amorphous In-Ga-Zn oxide (In:Ga:Zn = 2:2:1), In atom (bonded to 6 O at 2.07 to 2.31 Å), defect-free, quenched sample 2 by r2SCAN with semicore states (remark: such values missed their lab check, which had only other elements; a learned potential made the glass) -> ¹¹⁵In quadrupole coupling C_Q (eQV_zz/h) 168 MHz
amorphous SiO2/amorphous InGaZnO4 heterostructure, model's 35 Si atoms bonded to four O in the amorphous SiO2 in a stack by PBEsol on HSE06 geometries (remark: atoms' shifts narrowly missed their lab check; one small model of the interface; the frozen core made Si's shifts 12% too large in test molecules) -> site-averaged Si 2p XPS binding energy shift from the mean peak position inside the amorphous SiO2 (initial-state approximation) -0.03 eV, lowest initial-state shift ΔE_B of the Si 2p level relative to its mean in the interior of the amorphous SiO2 -1.06 eV, highest Si 2p core-level BE shift excluding final-state effects, referenced to the mean line inside the amorphous SiO2 0.58 eV
gaseous SnOF2, name: difluorooxotin by ωB97X-D3(BJ) -> Sn–O separation 1.808 Å, central atom–ligand distance d(Sn–F) 1.893 Å, F-Sn-F bond angle 98 deg, ∠F–Sn–O 131 deg
the gas-phase reaction Hf(MeCp)(NEt2)3 → Hf(MeCp)(NEt2)2 + NEt2 by r2SCAN-D4//PBE0-D3(BJ) (remark: not checked against measurements) -> bond strength as the dissociation enthalpy at T = 298 K 341.1 kJ/mol